{"formula": "C₂₀H₂₂N₄O₆", "sg": "P1̄", "xc": "r²SCAN+rVV10", "ΔHf [eV atom⁻¹]": -0.17}